low-density amorphous structure of InGaZnO4 at 5.53 grams per cubic centimetre, O atom (bonded to 1 In, 1 Ga and 1 Zn; 3.67 Å from the defect) at interstitial H (charge -1; as H on metal; nearest metals Zn at 1.7 Å, In at 1.9 Å, Zn at 2.9 Å, In at 2.9 Å and In at 3.4 Å)
functional: r2SCAN meta-GGA
remark: such values missed their lab check; a learned potential made the glass; usually not the lowest form at this charge
quadrupole coupling C_Q of ¹⁷O: 4.00 MHz
field-gradient asymmetry η: 0.50